## Ag₃Te₂Se₄ (space group C2/m, no. 12)
r2SCAN+rVV10 results
interband contribution to ε2 at 3 eV: 10
interband contribution to ε2 at 5 eV: 5.9

## LaNi2Ge2 (space group I4/mmm)
DFT-r2SCAN results
maximum ρλ over the transport axes: 12.2 ×10⁻¹⁶ Ω m²

## MnNiTe₆ (space group R-3, no. 148)
DFT-r2SCAN results
average net Bader charge per Ni atom: 0.09 e
average net Bader charge per Mn atom: 0.81 e
average net Bader charge per Te atom: -0.15 e

## Bi₂SrBaO₆ (space group P2₁, no. 4)
DFT-HSE06 results
computed band-gap energy: 1.17 eV

## Al₄Au₂Sc (space group Pnma, no. 62)
DFT-r2SCAN results
avg. Bader vol. (Sc): 12.2 Å³
avg. Bader vol. (Au): 35.7 Å³
avg. Bader vol. (Al): 9.7 Å³

## InPt₂Ce (space group P6₃/mmc, no. 194)
DFT-r2SCAN results
avg. Bader vol. (Ce): 19.5 Å³
avg. Bader vol. (Pt): 23.5 Å³
avg. Bader vol. (In): 18.5 Å³

## SnHgPo (space group P4/nmm, no. 129), 119Sn nuclear gamma resonance (NGR) spectrum
r2SCAN+rVV10 results
isomer shift (IS) at the Sn site relative to CaSnO₃ or SnO₂: 3.28 mm/s
tin quadrupole splitting Δ: 0.60 mm/s
Vzz at the Sn nucleus: -7.30 ×10²¹ V/m²
asymmetry parameter η of the Sn EFG tensor: 0.00

## PbCu₂Se₂O₆Br₂ (space group Cmcm, no. 63)
r2SCAN+U results
avg. Bader vol. (Pb): 23.4 Å³
avg. Bader vol. (Cu): 10.6 Å³
avg. Bader vol. (Se): 15.6 Å³
avg. Bader vol. (Br): 36.4 Å³
avg. Bader vol. (O): 13.4 Å³